Task: estimate the RPBE on r2SCAN geometries result for dissolved Si in HfC (hafnium carbide) (Fm-3m) (chemical potentials bounded by the elemental phases or spontaneous vacancy formation, competing compounds not considered) (remark: the same calculation in r2SCAN missed its lab check; this route is in doubt).
Answer: equilibrium E<sub>a</sub> for Hf-vacancy-assisted diffusion from the ground-state site, Hf-rich 12.14 eV and Q (V_Hf mechanism, equilibrium, C-rich, from the most stable site) 8.78 eV